Calculated properties

| Formula | Symmetry | System | Method | Remark | Result |
|---|---|---|---|---|---|
| aqueous etch step in which H2O cleaves the Si-Si bond of Si(OH)3-Si(SiH3)2GeH3 (cluster model of SiGe) | - | extra explicit H2O: 3, medium: pure water, mechanism: associative | ωB97M-V/SMD//B3LYP-D4 | this method missed its lab check | Gibbs free energy of activation ΔG‡ at 25 °C for the greatest climb from the reactants or any previously reached minimum 70.3 kJ/mol; log10 of the per-bond transition state theory rate in s⁻¹ at 25 °C in pure H2O 0.5 |
| zincblende GaAs | F-43m, No. 216 | chlorine on the arsenic site (ClAs), M_tot = 0 μ_B at q = +2, M_tot = 1 μ_B at q = +1 | HSE06 | one charge is never the lowest (negative U) | transition level ε(+2/+1) measured from the VBM 1.28 eV; transition level ε(+2/+1) measured down from the CBM 0.07 eV |